First-principles data

Compound	Case	Theory	Remark	Thermodynamic threshold energy at 0 K [eV]
gas-phase dissociative electron attachment e⁻ + GeCl2(PMe3) → GeCl2⁻ + PMe3	-	ωB97M-V//ωB97X-D3(BJ)	not checked against measurements	-0.35
gas-phase ion-pair formation e⁻ + Mo(cod)(CO) → Mo(CO)⁻ + cod⁺ + e⁻	cod: 1,5-cyclooctadiene	ωB97M-V//ωB97X-D3(BJ)	not checked against measurements; the double hybrid and the other functionals disagree; a ground state's spin is unsure; spin-contaminated	10.34
reaction Mo(C2H4)(CO)(g) + e⁻ → Mo(CO)(g) + C2H4⁺(g) + 2e⁻	-	B2GP-PLYP-D3(BJ)//ωB97X-D3(BJ)	not checked against measurements; a ground state's spin is unsure	11.96
gas-phase dissociative electron attachment e⁻ + GaCl3(SMe2) → GaCl2(SMe2)⁻ + Cl	-	PBE0-D3(BJ)//ωB97X-D3(BJ)	not checked against measurements	1.95
gas-phase DI channel e⁻ + C2HF5 → 2e⁻ + CHF2CF2⁺ + F	parent molecule: pentafluoroethane	CCSD(T)//ωB97X-D3(BJ)	-	14.30
O⁻ formation from gaseous Re(O)H by electron-induced ion-pair dissociation, leaving ReH⁺	-	r2SCAN-D4//ωB97X-D3(BJ)	not checked against measurements; includes a large, rough spin-orbit shift; a ground state's spin is unsure	12.56
gas-phase dissociative ionization e⁻ + GaH3(NHMe2) → GaH2(NHMe2) + H⁺ + 2 e⁻	-	B2GP-PLYP-D3(BJ)//ωB97X-D3(BJ)	not checked against measurements	17.08
gas-phase dissociative ionization e⁻ + GaMe2(GeH3) → GaMe(GeH3) + CH3⁺ + 2 e⁻	-	PBE0-D3(BJ)//ωB97X-D3(BJ)	not checked against measurements	13.03